First-principles data

* NaBa₂Cd₂Bi₄ in Cmce, #64: r2SCAN+rVV10 formation energy -0.6 eV per atom
* La₂Os₂Br in R3̄m, #166: PBE formation energy -0.7 eV per atom
* ThMg2 in Fd-3m: r2SCAN formation energy 0.0 eV per atom [experiment: ThMg2 (phase not stated): formation enthalpy = -7.5 kcal/mol (298 K)]
* chalcopyrite MgSnAs2 in I-42d: r2SCAN+rVV10 formation energy -0.4 eV per atom
* CoHfO₃ in R3̄, #148: r2SCAN+U formation energy -2.8 eV per atom
* matlockite-type barium fluoride iodide: optB86b-vdW formation energy -3.0 eV per atom
* CsTl₄I₅ in R3̄m, #166: PBE formation energy -0.9 eV per atom
* GeSi in R-3m: r2SCAN formation energy 0.0 eV per atom